DFT results

Task: estimate the optB88-vdW//r2SCAN+rVV10 result for B2H6 adsorbed on dried a-SiO2 with strained, exposed Si sites and 1.4 free OH/nm² (simulation cell cross-section 1.45 nm²) (remark: not checked against measurements; one patch of a glass that a learned potential made; the slab has a lower form).
Answer: adsorption energy of the intact molecule, negative when bound -0.52 eV

Q: What does RPBE//r2SCAN+rVV10 give for tricarbonyl(2,3-dimethylbutadiene)ruthenium adsorbed on Ru(0001) with a (2×2) overlayer of 0.25 ML O in hcp hollow sites (simulation cell cross-section 1.01 nm²) (remark: not checked against measurements)?
A: The adsorption energy of the intact molecule, negative when bound is -0.27 eV.

Q: What does rev-vdW-DF2//r2SCAN+rVV10 give for Mo(CO)6 adsorbed on a full inhibitor layer of pyrrole (bound by pyrrole → C4H4N* + ½ H2; 4.7 per nm²) on bare W(110) (1.48 nm² cell) (remark: not checked against measurements)?
A: The adsorption energy of the intact molecule, negative when bound is -0.55 eV.